formula & space group & system & theory & remark & result \\
\hline
F$_{6}$PdTl$_{2}$ & P$\bar{3}$m1 & - & LDA & - & lowest zone-center optical phonon frequency (negative if imaginary) 55.01 cm-1 \\
BeGeTe$_{4}$Tl$_{2}$ & I$\bar{4}$2m & (001)-oriented surface, 16.4 Å film & HSE06 & - & average nearest-neighbor distance 2.733 angstrom; slab thickness between the outermost nuclei 16.81 angstrom; smallest interatomic separation 2.407 angstrom \\
TiNbAl2 & P4/mmm & - & HSE06 & - & mean density of states in a window of roughly ±0.4 eV centred on E$_{F}$ 0.436 states/eV per atom \\
GeSi5 & Cc & P substituting for Si (site 3 of 5), 1 in 60 & vdW-DF2 & doubtful: the cells may differ in a second way, such as a distortion that only some of them made, so their differences needn't come from the stated change & computed widest gap in the density of states around E$_{F}$ 0.767 eV \\
Cl$_{2}$Li & P$\bar{1}$ & - & HSE06 & - & computed electronic band gap 4.2 eV \\
NNbTi$_{3}$ & Pm$\bar{3}$m & neutral Nb$_{i}$, 35-atom cell & PBEsol & - & mean density of states in a window of roughly ±0.4 eV centred on E$_{F}$ 0.814 states/eV per atom \\
Pd$_{3}$S & Cmcm & P$_{S}$, 25% P & optPBE-vdW & - & mean density of states in a window of roughly ±0.4 eV centred on E$_{F}$ 0.593 states/eV per atom \\
CdCuGd & P31m & - & r²SCAN & - & mean density of states in a window of roughly ±0.4 eV centred on E$_{F}$ 0.656 states/eV per atom; degree of spin polarisation around E$_{F}$ 8.61 %; maximum site-projected spin moment 7.291 Bohr magnetons \\
La8Si5As & I-4 & - & TASK & - & mean density of states in a window of roughly ±0.4 eV centred on E$_{F}$ 0.590 states/eV per atom \\
BiGaGeTe$_{4}$ & R3m & - & rev-vdW-DF2 & - & ΔH$_{f}$ -0.1 eV per atom \\
Co$_{3}$Ni$_{5}$ & Pmm2 & - & r²SCAN & - & a 2.458 angstrom; lattice parameter b 3.995 angstrom; lattice constant c 8.614 angstrom \\
NiCO5 & P1 & neutral O interstitial, 35-atom cell, from the pure elements & HSE06 & doubtful: it includes the strain energy of another functional's geometry & formation energy 1.8 eV \\
AsGa$_{4}$InP$_{4}$ & R3m & neutral P$_{Ga}$ (site 4 of 4), 30-atom cell, from the pure elements & r²SCAN & - & formation energy 3.1 eV \\
FeKMo$_{2}$O$_{8}$ & P$\bar{3}$m1 & - & HSE12 & - & net magnetic moment μ 0.4 μB/atom \\
Ag$_{5}$Pt$_{7}$ & P2/m & - & PBEsol & - & bulk modulus B$_{0}$ 204 GPa \\
Sc$_{4}$Y & I4/m & - & LDA & - & elastic constant C$_{33}$ 74.74 GPa; elastic constant C$_{44}$ 41.25 GPa; ν$_{VRH}$ 0.300; longitudinal sound speed in the polycrystalline material 4.948 km/s; v$_{t}$ (polycrystal) 2.645 km/s; θ$_{D}$ from the mean sound velocity 305.7 K \\
MgAu2Bi & P4/mmm & (110) surface, 12.1 Å film & r2SCAN+D4 & - & WF 4.2 eV \\
TiNbMo6 & P4/mmm & W substituting for Mo (site 2 of 3), 1 in 24 & r²SCAN & - & substitution energy -0.1 eV \\
CoCu$_{2}$O$_{2}$S$_{2}$Sr$_{2}$ & I4/mmm & - & r²SCAN & - & ΔH$_{f}$ -1.5 eV per atom \\
C$_{3}$Lu$_{2}$N$_{6}$ & R32 & P$_{N}$, 1 in 24 & r²SCAN & - & substitution energy 2.1 eV \\
TaMn3 & P3m1 & neutral Ta-on-Mn antisite (site 3 of 5), 36-atom cell & PBEsol & not the ground state; doubtful & mean density of states in a window of roughly ±0.4 eV centred on E$_{F}$ 1.283 states/eV per atom; degree of spin polarisation around E$_{F}$ -6.82 %; total spin moment m$_{s}$ of the cell 7.312 Bohr magnetons; maximum site-projected spin moment 2.656 Bohr magnetons \\
AlGaInIr$_{2}$PdTa$_{3}$ & Pm & - & LDA & - & computed electronic band gap 0.0 eV \\
Cr$_{3}$InMg$_{2}$S$_{8}$ & R$\bar{3}$m & - & PBEsol & not the ground state & computed widest gap in the density of states around E$_{F}$ 0.399 eV; computed E$_{LUMO}$ − E$_{HOMO}$ 0.399 eV \\
Ga$_{2}$SnTe & I$\bar{4}$2d & (110)-oriented surface, 8.7 Å film & HLE16 & - & electron affinity χ 4.5 eV \\